Simulation summary

compound; functional; binding energy [eV]
Sc–V_O–Al complex (threefold O site) in 4.4-nm-thick HfO2 on 3.58-nm-thick SiO2; HSE06; 2.02